Computed values

Formula	Space group	Functional	Result
LaPt3Ga5	Pnma, No. 62	r²SCAN	mean Bader charge (La) 1.64 e; mean Bader charge (Pt) -1.40 e; mean Bader charge (Ga) 0.51 e
MgFe4As12	Im-3, No. 204	r²SCAN	mean Bader basin volume (Mg) 7.3 Å³; mean Bader basin volume (Fe) 11.1 Å³; mean Bader basin volume (As) 19.7 Å³
BaPdAu	P-6m2, No. 187	r²SCAN	field gradient Vzz (Ba) -5.67 ×10²¹ V/m²; field gradient's asymmetry (Ba) 0.00; quadrupole coupling size (Ba) 32.4 MHz; highest NQR line (Ba) 16.2 MHz; field gradient Vzz (Pd) 7.96 ×10²¹ V/m²; field gradient's asymmetry (Pd) 0.00
Nb3VSe6	P6322, No. 182	r²SCAN + SOC	magnetic anisotropy constant 0.059 MJ/m³; magnetic anisotropy energy 0.075 meV per magnetic atom; spin magnetisation 0.12 T
Ca2ZnAsP	Cmc21, No. 36	r²SCAN	elastic constant (C11) 134 GPa; elastic constant (C12) 35.3 GPa; elastic constant (C13) 32.1 GPa; elastic constant (C22) 95.9 GPa; elastic constant (C23) 35.4 GPa; elastic constant (C33) 79.7 GPa
Sr2Zn12Al5	R-3m	r²SCAN	permittivity at 633 nm (ε1) -20; permittivity at 633 nm (ε2) 42
Ca2NiGa3	Cm, No. 8	r²SCAN	calculated band gap 0.00 eV
La3Cu4Ge4	Immm, No. 71	r²SCAN	states at the Fermi level 0.27 per eV per atom
CsLa2CuSe4	Cmcm, No. 63	r²SCAN+rVV10	mean Bader charge (Cs) 0.78 e; mean Bader charge (La) 1.83 e; mean Bader charge (Cu) 0.35 e; mean Bader charge (Se) -1.20 e
ScPd6Sn	P4/mmm, No. 123	r²SCAN	resistivity times mean free path along worst axis 21.6 ×10⁻¹⁶ Ω m²
Cu2O(AsO4)	Pnnm, No. 58	r²SCAN	mean Bader charge (Cu) 1.36 e; mean Bader charge (As) 2.82 e; mean Bader charge (O) -1.11 e
Cr3(PO4)2	P21/c, No. 14	r²SCAN+U	field gradient Vzz (P) -2.92 ×10²¹ V/m²; field gradient's asymmetry (P) 0.14